Simulation summary

r2SCAN run on tetragonal Co₈Si (I4/mmm, No. 139) finished: formation energy = -0.05 eV/atom
r²SCAN+rVV10 run on C26H24CoN2O12 (P-1) finished: mean spins with what they induce (Co) = 3 μB
r2SCAN run on Tb3Ru2Ge3 (Cmcm) finished: nearest neighbours (Ru–Ge) = 2.44 Å, nearest neighbours (Tb–Ge) = 2.94 Å
r2SCAN run on tetragonal CuAlAsO (P4/nmm, No. 129) finished: formation energy = -1.07 eV/atom